Calculated properties

Compound, Space group, Case, Method, Remark, Result
CHCHCHCHCH(ads) → CHCHCCHCH(ads) + H(ads) on Al-terminated θ-phase CuAl2(001), -, -, rev-vdW-DF2, -, C-H distance in the transition state (breaking bond) 1.53 Å; magnitude of the transition state's imaginary frequency (rigid slab) 851 cm-1; net Bader charge on the adsorbate in the transition state -2.91 e; zero-point correction to the forward barrier -0.15 eV
the gas-phase dissociative electron attachment e⁻ + RhCp → Rh⁻ + Cp, -, -, CCSD(T)//ωB97X-D3(BJ), not checked against measurements; an atom's spin-orbit lowering may be too small, thermochemical threshold energy at 0 K 2.17 eV
the reaction RuCp2* + O* → Ru(Cp)* + cyclo[CH(O)CHCHCHCH]* on Ru(10-15), -, -, rev-vdW-DF2, "this method missed its lab check; only an estimate, as no saddle converged", activation barrier from the separately adsorbed reactants 2.10 eV
K_i in amorphous ZrSiO4, -, "charge +1, Fermi level at mid-gap, mean over cells' lowest sites", r2SCAN+rVV10 on r2SCAN geometries, not checked against measurements; a learned potential made the glass, solution energy (against bulk K) -3.41 eV; solution energy (against a free K atom) -4.33 eV
BaAuSn3, I4mm, r2SCAN structure, GGA-PBEsol, -, "product ρλ of resistivity and mean free path (constant mean free path, along a) 17.7 ×10⁻¹⁶ Ω m²; product ρλ of resistivity and mean free path (constant mean free path, along c) 77.8 ×10⁻¹⁶ Ω m²; product ρλ of resistivity and mean free path (constant mean free path, from the conductivity's mean over directions) 23.8 ×10⁻¹⁶ Ω m²"
an isolated pair of neutral K and V atoms, -, "lowest electronic state found, spin-unrestricted", scalar-relativistic Hartree-Fock, unlike r2SCAN's, net number of unpaired spins (2 Å apart) 4; net number of unpaired spins (2.2 Å apart) 4
OH-terminated amorphous SiO2 (4.1 OH nm⁻²), -, "Ge2H6 adsorbed, 1.45 nm² cell, gas at 10 Pa", transition-state theory on optB88-vdW//r2SCAN+rVV10, not checked against measurements; one patch of a glass that a learned potential made; the slab has a lower form, "log10 of the equilibrium fractional coverage by the intact molecule, ignoring reactions (250 °C) -5.5"
wurtzite CdSe, P63mc, H on Se's site, DD-RSH-CAM, -, "distance from the H atom to its nearest neighbour, Cd (charge +1) 1.95 Å; displacement of the H atom from the lattice site (charge +1) 0.78 Å"
gaseous SiHFClI, -, name: chlorofluoroiodosilane, PBE0-D3(BJ)//ωB97X-D3(BJ), not checked against measurements, adiabatic electron affinity 0.89 eV; anion vertical detachment energy 2.64 eV
scission of CH3CCH2* into CH3CCH* and H* on γ-TiAl(110) terminated by Al, -, -, rev-vdW-DF2, -, C-H distance in the transition state (breaking bond) 1.60 Å; magnitude of the transition state's imaginary frequency (rigid slab) 870 cm-1; net Bader charge on the adsorbate in the transition state -2.54 e; zero-point correction to the forward barrier -0.14 eV
interstitial N at the coincidence interface of tetragonal MoSi2(110) with Ru(0001), -, "one solute atom per 1.24 nm², matched at 7:19 surface cells, rotated by 4.2°, Ru strained by 1.6% and 1.3%", r²SCAN, "this method missed its lab check; an idealized interface, with no sites tried inside the Ru; the conductor would break within itself first", Rice-Wang change in the work of separation per solute atom (negative if embrittling) (solute on the MoSi2 fracture surface) -2.08 eV; change in the work of separation per area (solute on the MoSi2 fracture surface) -0.27 J/m²
decomposition of adsorbed C2H5 to adsorbed C2H4 and adsorbed H on silicon-terminated TiSi(210) (indexed with b < c < a), -, -, RPBE//rev-vdW-DF2, not checked against measurements, reaction energy (each species adsorbed separately) 0.59 eV
"polar orthorhombic (Pca21) ZrO2 with La on 12.5% of the cation sites and compensating vacancies on 3.12% of the O sites, with the dopants clustered on neighbouring sites", -, "stress-free, Zr28La4O62 cell, single domain, axis 1 the long one and 3 along the polarization as counted from fluorite", r2SCAN+rVV10, not checked against measurements; the polar phase is strongly distorted, piezoelectric constant e33 1.24 C/m²; piezoelectric constant e31 1.29 C/m²; piezoelectric constant e32 -1.17 C/m²; piezoelectric constant e15 0.96 C/m²; piezoelectric constant e24 1.07 C/m²
aqueous [Ru(C2H3N3)2(H2O)4]³⁺ ion, -, "octahedral, doublet, ligand bound by 2 ring N, protonated at ring N ×2; ligand, in any protonation state: 1,2,4-triazole", ωB97M-V/SMD//B3LYP-D4 with no outer waters, -, HOMO energy -10.441 eV; LUMO energy (may be a diffuse state) -2.019 eV; continuum solvation energy -1627.5 kJ/mol; dipole moment (about the center of mass) 3.12 D
FeSi-type RuSi, P213, Br on Si's site, HSE, a charge may not be stable; a further charge may be stable; this method missed its lab check, highest stable charge 1 e
bare W(110) versus amorphous SiO2 with 4.1 OH per nm², -, "initial uptake of trimethylaluminium after the inhibitor aniline (100 Pa; a full layer wherever it stays), precursor at 10 Pa", transition-state theory on r2SCAN+rVV10 (no better than guessing on published processes), "this method missed its lab check on sticking probabilities; first steps on ideal surfaces, not a film's selectivity; one patch of a glass that a learned potential made; the slab has a lower form; this approach missed its lab check on selectivity; uptake on W(110) is rough", log10 of the uptake rate on W(110) over that on SiO2 (150 °C) 0.0
the first transition state in the aqueous cleavage of the Si-Si bond of SiH2(OH)-Si(SiH3)(GeH3)2 (a cluster model of SiGe) by HF2⁻, -, "3 further explicit waters, etchant at 1 mol/L, associative path; at this point: Si-F forms and 2 H transfers", B3LYP-D4/C-PCM, -, Si-Si distance (bond to the leaving group) 2.345 Å; magnitude of the imaginary frequency 193 cm-1; Si-F distance (forming bond) 2.379 Å; angle between the forming bond and the bond to the leaving group 80 degrees
CH2NH2 adsorbate on the silicon-terminated (112) face of tetragonal-phase WSi2, -, -, rev-vdW-DF2, -, net Bader charge on the adsorbate -0.61 e; work function change on adsorption (one adsorbate per 1.24 nm²) -0.73 eV; highest harmonic wavenumber of the adsorbate 3391 cm-1
interstitial B at the Σ5 (310)[001] symmetric tilt grain boundary in CsCl-type RhAl, -, one solute atom per 0.84 nm², RPBE, not checked against measurements, segregation energy from an interstitial site in bulk RhAl (negative if bound) (most stable site) -4.13 eV
an O vacancy near the interface of amorphous Al2O3 on ZnO(11-20), -, "0.5 Å into the amorphous Al2O3 from interface 1, total charge +2, reaction: H in the O vacancy + H on a nearby anion → the vacancy + H2", HISS + transition-state theory with a kT/h prefactor, one path at one site in one model; not checked against measurements, log10 of the zero-point-corrected forward rate per second (at 125 °C) 3.4; log10 of the zero-point-corrected forward rate per second (at 400 °C) 7.5
zeta-Nb2O5, -, Nb-site Ga, DD-RSH-CAM, -, zero phonon line (electron capture at charge -1) 2.76 eV; relaxation energy (electron capture at charge -1) 1.91 eV; mean phonon energy (electron capture at charge -1) 49 meV; lower bound on the Huang Rhys factor (electron capture at charge -1) 39.0; classical barrier to nonradiative capture (electron capture at charge -1) 0.10 eV; emission peak if radiative (electron capture at charge -1) 0.85 eV
monoclinic HfO2, P21/c, "O-site N adjacent to Hf-site Sr, charge -1, at a 3-fold site of O, C1 symmetry", RPBE at r2SCAN's lattice, -, bond length N-O (at the defect) 1.555 Å
Cu3Al, Pmmn, "Cu-Al divacancy, with the a axis shorter than b", RPBE, the same calculation in r2SCAN missed its lab check on diffusion in compounds; its lowest form is 2 × Cu vacancy plus Cu on Al's site, effective formation energy (stoichiometric crystal at 300 °C) 2.03 eV
amorphous Al2O3 with a surface OH concentration of 7.2 per nm², -, "reaction O-H* + HfCl4 → O-HfCl3* + HCl (first ligand exchange), 1.11 nm² cell", r2SCAN+rVV10, not checked against measurements; one patch of a glass that a learned potential made; other bonds change too, "adsorption energy before reaction (negative if bound) -2.57 eV; reaction energy (from the separated reactants to the separated products) -1.43 eV; reaction energy (from the separated reactants to the adsorbed products, before desorption) -1.71 eV; desorption energy of the gaseous product 0.29 eV"